Formula & System & Theory & Remark & Result \\
\hline
TiCl4 adsorbed on bare bixbyite In2O3(111) & coverage 0.56 per nm², intact & ωB97M-V//r2SCAN+rVV10 & not checked against measurements; partly dissociated, with a bond stretched by over 18%; at best metastable, as a reacted form is lower in r2SCAN+rVV10; a bond of the surface opens & E_ads (negative for stable adsorption) -2.69 eV \\
bare Cu(100) surface & ordered monolayer of the carboxylic acid C19H38O2 (R-COOH → RCOO* + ½ H2, R = octadecyl) & BEEF-vdW on rev-vdW-DF2 geometries & not checked against measurements; a small difference, which magnifies errors & energy change per molecule added on taking the packing density from 3.94 to 4.51 per nm² (negative if energy is released) -3.9 eV; energy change per molecule added on taking the packing density from 4.51 to 5.26 per nm² (negative if energy is released) 0.4 eV \\
inward B diffusion step at the NiAl(110) surface terminated by Al and Ni & 1.4 B nm⁻², initial state: lowest-energy site ≤ 2.15 Å deep, final state: lowest-energy site 2.15–4.3 Å deep & rev-vdW-DF2 + harmonic transition-state theory & not checked against measurements & lg(k/s⁻¹) at 200 °C 2.1; lg(k/s⁻¹) at 300 °C 4.0; lg(k/s⁻¹) at 400 °C 5.4 \\
bare Mo(110) & surface Mo atom (bonded to 10 Mo, and to Cl of the adsorbate; level with the adsorbate-free surface's top heavy atom; one of 6 alike) beside reacted GaCl3 (split into Ga (on Mo) and 3 × Cl (on Mo)), coverage 0.89 per nm² & PBEsol ΔSCF on r2SCAN+rVV10 geometries & its lab check passed, but had no case like this; other products may be lower & Mo 3d5/2 BE (vs. EF, one-point calibration to experiment) 227.74 eV; molybdenum 3d5/2 core-electron binding energy shift (ΔCEBE) from the same level in the substrate -0.16 eV \\